Simulation summary

WSe2(0001) (P6_3/mmc) with a MgBe2N2(0001) (P-3m1) overlayer | r2SCAN+rVV10 with HSE06 band edges | VBO (MgBe2N2 − WSe2) 0.159 eV | CBO (MgBe2N2 − WSe2) 4.17 eV
SiO2(0001) (quartz type) with an In(101) overlayer | r2SCAN+rVV10 (remark: this method failed a lab check: a work of adhesion's change between two substrates) | work of separation (WoS) 0.240 J m-2 | min(W_sep, 2γ_metal) 0.238 J m-2 | contact angle θ 123 degrees; vs measured: In on SiO2: work of adhesion = 0.208 J/m² (429 K, liquid metal, in ultrahigh vacuum, sessile drop)
Sr(0001) (P6_3/mmc)/SiO2(101) (P4_12_12) junction | r2SCAN+rVV10 | shortest interatomic distance across the interface 2.35 Å | interface dipole barrier -2.86 eV
Pd(100) (Fm-3m)/K2Se3(010) (Cmc2_1) junction | r2SCAN+rVV10 | shortest interatomic distance across the interface 2.40 Å | interface dipole barrier 1.24 eV
Cmcm Sr3Sn2O7(100) on I4/mmm Ba2SnO4(001) | r2SCAN+rVV10 | work of interfacial separation 1.57 J m-2 | shortest interatomic distance across the interface 2.50 Å | interface dipole barrier 0.496 eV
film of SrSn(010) (Cmcm) on CdSiAs2(110) (I-42d) | r2SCAN+rVV10 with HSE06 band edges (remark: this method failed a lab check: a barrier's change between two metals on one substrate) | Schottky barrier height for electrons 1.12 eV | Schottky barrier height for holes 0.330 eV
Pt(100) (Fm-3m)/HfO2(10-1) (P2_1/c) junction | r2SCAN+rVV10 (remark: this method failed a lab check: work of separation) | work of interfacial separation 1.62 J m-2
La2Hf2O7(110) (Fd-3m)/SrTiO3(110) (Pm-3m) junction | r2SCAN+rVV10 | work of interfacial separation 1.01 J m-2 | shortest interatomic distance across the interface 1.97 Å | interface dipole barrier -0.574 eV
AlInAs2(001) (P-4m2) [zincblende (100)] with a BaWO4(001) (I4_1/a) overlayer | r2SCAN+rVV10 with HSE06 band edges | VBO (BaWO4 − AlInAs2) -4.12 eV | CBO (BaWO4 − AlInAs2) 0.700 eV
MnAl(001) (P4/mmm)/BaTiO3(100) (P4mm) junction | r2SCAN+rVV10 (remark: this method failed a lab check: work of separation) | work of interfacial separation 3.16 J m-2
I-42d MgSiAs2(110) on Cmc21 ZrGeTe4(010) | r2SCAN+rVV10 | work of interfacial separation 0.336 J m-2 | shortest interatomic distance across the interface 2.77 Å | interface dipole barrier -0.254 eV
I4/mmm Sr2TiO4(110) on P63mc CuI(11-20) | r2SCAN+rVV10 | work of interfacial separation 0.640 J m-2 | shortest interatomic distance across the interface 1.89 Å | interface dipole barrier -0.772 eV
ZrRu(110) (Pm-3m)/HfS2(0001) (P-3m1) junction | r2SCAN+rVV10 | shortest interatomic distance across the interface 2.37 Å | interface dipole barrier -0.787 eV
ZrFe4Si2 (Pnnm), (121) surface | r2SCAN | γ_surf 2.17 J m-2
Hf2S(0001) (P6_3/mmc)/InSe(0001) (R3m) junction | r2SCAN+rVV10 | shortest interatomic distance across the interface 2.67 Å | interface dipole barrier -1.17 eV
GaSb(110)/HfN interface | r2SCAN with HSE06 band edges (remark: this method failed a lab check: a barrier's change between two contacts on one III–V crystal; this method failed a lab check: a barrier's change between two nitrides or other such compounds on Si or Ge) | Schottky barrier height for electrons 0.623 eV | Schottky barrier height for holes -0.0858 eV
P42/m PdS(110) on I41/amd HfSiO4(101) | r2SCAN+rVV10 | work of interfacial separation 0.507 J m-2 | shortest interatomic distance across the interface 2.61 Å | interface dipole barrier 0.301 eV
rock salt-structured KBr(001) with a Cr(110) overlayer | r2SCAN+rVV10 with HSE06 band edges | Schottky barrier height for electrons 1.25 eV
P63/mmc La(0001) on Fm-3m Ba2MgWO6(111) | r2SCAN+rVV10 | shortest interatomic distance across the interface 2.38 Å | interface dipole barrier 2.43 eV
Cr3Si on AlGaSb2(001) | r2SCAN with HSE06 band edges (remark: this method failed a lab check: a barrier's change between two contacts on one III–V crystal; this method failed a lab check: a barrier's change between two nitrides or other such compounds on Si or Ge) | Schottky barrier height for electrons 0.106 eV | Schottky barrier height for holes 0.742 eV
SrTiO3(110) (Pm-3m)/BaTiO3(110) (P4mm) junction, coincidence cell 2 | r2SCAN+rVV10 | work of interfacial separation 2.92 J m-2 | shortest interatomic distance across the interface 1.94 Å | interface dipole barrier 0.115 eV
D03-ordered triiron aluminide, (100)-oriented surface | r2SCAN | γ_surf 2.19 J m-2
BaWO4(001) (I4_1/a)/WSe2(0001) (P6_3/mmc) junction | r2SCAN+rVV10 | work of interfacial separation 0.298 J m-2 | shortest interatomic distance across the interface 3.12 Å | interface dipole barrier -0.0124 eV
Ta2Ni(110) (I4/mcm)/SrCaSn(001) (Pnma) junction | r2SCAN+rVV10 | shortest interatomic distance across the interface 2.77 Å | interface dipole barrier 1.44 eV